DFT results

Within transition-state theory on optB88-vdW//r2SCAN+rVV10 (no better than guessing on published processes), the initial uptake of bis(ethylcyclopentadienyl)ruthenium after the inhibitor 1,2,4-triazole (100 Pa; a full layer wherever it stays) on uncovered Ru(0001) compared with a SiOCH surrogate, methylated amorphous SiO2 carrying 2.8 Si-bound CH3 and 1.4 OH per nm² (at 10 Pa precursor) (remark: r2SCAN+rVV10 missed its lab check on sticking probabilities; first steps on ideal surfaces, not a film's selectivity; one patch of a glass that a learned potential made; the limits are for a further step that takes 1 s or no time; the slab may have a lower form; this approach missed its lab check on selectivity; uptake on Ru(0001) is rough; uptake on SiOCH may be too high) is found to have a lower bound on log10(r_uptake on Ru(0001) / r_uptake on SiOCH) at 150 °C of 9.1 and an upper end of the range of log10(rate on Ru(0001) / rate on SiOCH) for uptake at 150 °C of 12.8.